Simulation summary

PBEsol+DMFT at 600 K gives F2FeLiO (space group C2/c) a relative spectral weight of the magnetic ions at the poorer edge of that gap of 42 %. r2SCAN+DMFT at 600 K predicts that CdVO3 (space group Pnma) has a relative spectral weight of the magnetic ions at the poorer edge of that gap of 85 %. PBEsol+DMFT at 600 K predicts that hollandite-type manganese(IV) oxide has a relative spectral weight of the magnetic ions at the poorer edge of that gap of 58 %. PBEsol+DMFT at 600 K gives GdNiO4Sr (space group I4mm) a relative spectral weight of the magnetic ions at the poorer edge of that gap of 0.00 %. PBEsol+DMFT at 600 K predicts that thortveitite-type dimanganese diphosphate has a relative spectral weight of the magnetic ions at the poorer edge of that gap of 0.00 %. r2SCAN+DMFT at 600 K gives NiO3Pr (space group R-3c) (remark: 4f levels left out) a relative spectral weight of the magnetic ions at the poorer edge of that gap of 0.00 %. r2SCAN+DMFT at 600 K predicts that GdNi7O12 (space group Im-3) has a relative spectral weight of the magnetic ions at the poorer edge of that gap of 0.00 %. PBEsol+DMFT at 600 K predicts that Mg3MnO4 (space group I4/mmm) has a relative spectral weight of the magnetic ions at the poorer edge of that gap of 0.00 %. PBEsol+DMFT at 600 K predicts that bixbyite-type diiron trioxide has a relative spectral weight of the magnetic ions at the poorer edge of that gap of 40 %. PBEsol+DMFT at 600 K predicts that FeAlTiO5 (space group Cmc21) has a relative spectral weight of the magnetic ions at the poorer edge of that gap of 0.00 %. PBEsol+DMFT at 600 K gives Ba2CoGe2O7 (space group C2/c) a relative spectral weight of the magnetic ions at the poorer edge of that gap of 0.00 %. PBEsol+DMFT at 600 K gives Mg6MnO8Zn (space group P4/mmm) a relative spectral weight of the magnetic ions at the poorer edge of that gap of 0.00 %. PBEsol+DMFT at 600 K predicts that Mg11Mn2O13 (space group Immm) has a relative spectral weight of the magnetic ions at the poorer edge of that gap of 0.00 %. r2SCAN+DMFT at 600 K gives MgNi4O8 (space group R-3m) a relative spectral weight of the magnetic ions at the poorer edge of that gap of 0.00 %. r2SCAN+DMFT at 600 K gives NaNi3O5 (space group Pnma) a relative spectral weight of the magnetic ions at the poorer edge of that gap of 30 %. PBEsol+DMFT at 600 K predicts that Fe16O47Sr16 (space group I4/mmm) has a relative spectral weight of the magnetic ions at the poorer edge of that gap of 0.00 %. PBEsol+DMFT at 600 K gives Fe3O4 (space group Cmcm) a relative spectral weight of the magnetic ions at the poorer edge of that gap of 29 %. PBEsol+DMFT at 600 K predicts that BaF7GaMn (space group C2/c) has a relative spectral weight of the magnetic ions at the poorer edge of that gap of 1 %. r2SCAN+DMFT at 600 K predicts that CrF4Na2 (space group P2_1/c) has a relative spectral weight of the magnetic ions at the poorer edge of that gap of 87 %.